Formula  Symmetry  System  Method  Remark  Result  lab value
Cu1 In1 O1 Te1  Pmm2, #25  in the ScCuOTe lattice  DFT-PBE  doubtful  density of states within about 0.2 eV of the Fermi level 0.281 states/eV per atom  -
MoW4 intermetallic  C2/m, #12  -  MS2  -  density of states within about 0.2 eV of the Fermi level 0.468 states/eV per atom  -
Ge1 Hf1 Si3 Ti1  C2, #5  -  revPBE  -  density of states within about 0.2 eV of the Fermi level 0.349 states/eV per atom  -
Ge1 La2 Mo1 N4  P-6m2, #187  -  DFT-PBEsol  doubtful  density of states within about 0.2 eV of the Fermi level 0.285 states/eV per atom  -
Nb4ZrN5  R-3m  on the lattice of Hf4ZrN5  DFT-PBEsol  -  density of states within about 0.2 eV of the Fermi level 0.468 states/eV per atom  -
Al  -  -  WC  -  density of states within about 0.2 eV of the Fermi level 0.380 states/eV per atom; mean Fermi velocity 14.89 10⁵ m/s; shear modulus (Hill average) 38.35 GPa; Young's modulus (Hill average) 99.96 GPa; elastic constant C11 131.0 GPa; elastic constant C12 61.51 GPa  shear modulus 25 GPa, Young's modulus 69 GPa (293 K), C11 108.2 GPa (fcc), C12 60.7 GPa (fcc, 298 K)
NiAs-type TiAs  P6_3/mmc, #194  +1.6% isotropic strain within the (0001) plane  MS2  -  density of states within about 0.2 eV of the Fermi level 0.739 states/eV per atom; mean Fermi velocity 3.161 10⁵ m/s; energy relative to the unstrained cell 4.009 meV/atom; mean in-plane stress, positive in tension 2.270 GPa  -
K2Au3 intermetallic  Immm, #71  -  DFT (LDA)  -  density of states within about 0.2 eV of the Fermi level 0.203 states/eV per atom  -
Ga1 P2 Sb1  P3m1, #156  -  vdW-DF-cx  -  density of states within about 0.2 eV of the Fermi level 0.368 states/eV per atom  -
IrRh2Al3 intermetallic  Cmmm, #65  -  WC  -  density of states within about 0.2 eV of the Fermi level 0.304 states/eV per atom  -
Cd1 Ge1 P2  R3m, #160  -1.5% isotropic strain within the (0001) plane  DFT (LDA)  -  density of states within about 0.2 eV of the Fermi level 0.278 states/eV per atom; energy relative to the unstrained cell 3.674 meV/atom; mean in-plane stress, positive in tension -1.830 GPa  -
titanium tungsten vanadium carbide TiWVC2  R3m, #160  biaxially strained by +3.6% in the (0001) plane, cell otherwise fixed  DFT-r2SCAN  -  density of states within about 0.2 eV of the Fermi level 0.410 states/eV per atom; energy relative to the unstrained cell 49.01 meV/atom; mean in-plane stress, positive in tension 18.15 GPa  -
magnesium oxide MgO2  Fm-3m, #225  -  revTPSS  -  density of states within about 0.2 eV of the Fermi level 1.103 states/eV per atom; mean Fermi velocity 3.872 10⁵ m/s  -
TaVCo4  F-43m  on the lattice of TaNbCo4  DFT-PBE  -  density of states within about 0.2 eV of the Fermi level 1.754 states/eV per atom; spin polarisation near the Fermi level -10.33 %  -
Ge2 Hf1 Si2 Ti1  F222, #22  uniaxially strained by -3% along [100], zero transverse strain  DFT-PBEsol  -  density of states within about 0.2 eV of the Fermi level 0.346 states/eV per atom; uniaxial stress, positive in tension -9.286 GPa  -
HgSnN2  R3m  -1.2% uniaxial strain along [11-20]  DFT-PBEsol  -  density of states within about 0.2 eV of the Fermi level 0.239 states/eV per atom; mean Fermi velocity 1.860 10⁵ m/s; energy relative to the unstrained cell 0.506 meV/atom; uniaxial stress, positive in tension -0.846 GPa  -
titanium tungsten germanide TiWGe  P-62m, #189  -1% isotropic strain within the (11-20) plane  DFT-PBEsol  -  density of states within about 0.2 eV of the Fermi level 0.862 states/eV per atom; energy relative to the unstrained cell 2.675 meV/atom; mean in-plane stress, positive in tension -2.701 GPa  -
NbZrS2Te2  -  sheet, +1.2% biaxial strain in its plane  DFT (LDA)  -  density of states within about 0.2 eV of the Fermi level 0.615 states/eV per atom  -
tantalum rhenium selenide TaReSe4  P-6m2, #187  -  DFT-PBEsol  -  density of states within about 0.2 eV of the Fermi level 0.769 states/eV per atom; largest spin moment on one atom 0.000 μB  -
ilmenite-type MnSnO3  R-3  +2.25% shear strain between [11-20] and [0001]  DFT-PBEsol  not the ground state; doubtful  density of states within about 0.2 eV of the Fermi level 0.037 states/eV per atom; spin polarisation near the Fermi level 86.10 %  -
ZrTi3Si2Ge2  Pmm2  at 12 GPa  DFT-r2SCAN  -  density of states within about 0.2 eV of the Fermi level 0.486 states/eV per atom  -
Ge1 Si4 Sn3  Cm, #8  -  WC  -  density of states within about 0.2 eV of the Fermi level 0.038 states/eV per atom  -
Fe1 Pd1 Se2 Te2  P2/m, #10  -  DFT-r2SCAN  -  density of states within about 0.2 eV of the Fermi level 0.393 states/eV per atom; spin polarisation near the Fermi level -21.75 %; largest spin moment on one atom 1.498 μB  -
bismuth ruthenium oxide BiRuO3  R3c, #161  biaxially strained by +1.5% in the (0001) plane, cell otherwise fixed  DFT-PBE  -  density of states within about 0.2 eV of the Fermi level 0.730 states/eV per atom; energy relative to the unstrained cell 6.987 meV/atom; mean in-plane stress, positive in tension 6.236 GPa  -